formula	symmetry	theory	remark	calculated VBM–CBM gap [eV]	lab value
YTb$_{2}$Cs$_{3}$Se$_{6}$	#12	HSE06	4f levels left out	2.58	-
AgF	#63	r2SCAN	-	0.00	AgF (Fm-3m): band gap = 2.8 eV
SnY$_{2}$F$_{8}$	#12	r2SCAN	-	5.19	-
CeHg3Se2F6	C2/m, monoclinic	HSE06	-	2.49	-
CdMnSnCl6	P-31c	r²SCAN+U+rVV10	-	3.20	-
Au$_{3}$Sr$_{2}$	#71	r2SCAN	-	0.00	-
Ta$_{2}$BiK$_{3}$O$_{9}$	#164	HSE06	-	2.98	-
InCuPtPd	#119	r2SCAN	-	0.00	-